Task: estimate the r2SCAN meta-GGA result for trigonal Sr6La2NiC (No. 164).
Answer: volume 41.1 Å3/atom

Task: estimate the r2SCAN meta-GGA result for orthorhombic NpPt15Al4 (No. 65).
Answer: magnetic moment 0.00 μB/atom

Task: estimate the HSE06 hybrid DFT result for trigonal Na3BrCl2 (No. 164).
Answer: magnetic moment 0.00 μB/atom

Q: What does HSE06 hybrid DFT give for monoclinic Pb2(C2O4)F2 (No. 12)?
A: The calculated Eg^dir is 4.60 eV.

Q: What does HSE06 hybrid DFT give for monoclinic Ba2AsP5 (No. 8)?
A: The calculated band gap Eg is 1.17 eV.

Q: What does r2SCAN+U give for monoclinic NaV3O8 (sodium trivanadate) (No. 13)?
A: The calculated Eg^dir is 2.41 eV.

Task: estimate the r2SCAN+rVV10 result for tetragonal Ag2SrGeS4 (No. 121).
Answer: volume 22.1 Å3/atom

Q: What does r2SCAN meta-GGA give for Li3Tl (Pm-3m)?
A: The rigidity modulus is 7 GPa and the modulus of elasticity is 19 GPa.

Task: estimate the r2SCAN meta-GGA result for trigonal EuSi2 (europium disilicide) (No. 164).
Answer: magnetic moment 0.00 μB/atom

Task: estimate the r2SCAN meta-GGA result for orthorhombic Cr3NiB6 (No. 38).
Answer: formation enthalpy -0.33 eV/atom

Task: estimate the HSEsol result for monoclinic Sr3BiO3Br3 (No. 8).
Answer: volume 30.8 Å3/atom

Task: estimate the r2SCAN meta-GGA result for BeZrN2 (P3m1).
Answer: ρ_calc 5.00 g/cm³ and crystal binding energy relative to isolated atoms 6.14 eV/atom

Task: estimate the r2SCAN meta-GGA result for orthorhombic RbTaS3 (No. 36).
Answer: volume 29.3 Å3/atom

Task: estimate the r2SCAN meta-GGA result for TaNiB2 (Pnma).
Answer: bulk elastic modulus 302 GPa

Q: What does r2SCAN+U give for monoclinic NaFeVO4 (No. 7)?
A: The formation enthalpy is -2.06 eV/atom.

Task: estimate the r2SCAN+D4 result for orthorhombic Hg4SF2 (No. 42).
Answer: magnetic moment 0.00 μB/atom